Calculated properties

r2SCAN predicts that tetragonal MoRe$_3$O$_{12}$ (P4/mmm) has a formation energy of -1.76 eV/atom.
PBE predicts that hexagonal MoRuP (P-62m) (remark: doubtful: it includes the strain energy of another functional's geometry) has a formation energy of -0.22 eV/atom.
SevenNet-0 (machine-learned potential) gives NiAgCu2 (P4mm) a formation energy of 0.10 eV/atom.
r2SCAN gives rhombohedral InBNAs (R3m) (remark: doubtful: it includes the strain energy of another functional's geometry) a formation energy of -0.20 eV/atom.
LDA gives Ag3SI (R3) a formation energy of -0.18 eV/atom.
r2SCAN predicts that ErNbC2 (R-3m) has a formation energy of -0.55 eV/atom.
PBE predicts that orthorhombic AlGaPbTe$_4$ (I222) has a formation energy of -0.37 eV/atom.
r²SCAN+D3(BJ)-ATM predicts that rhombohedral Al$_2$LuLaO$_6$ (R32) has a formation energy of -3.60 eV/atom.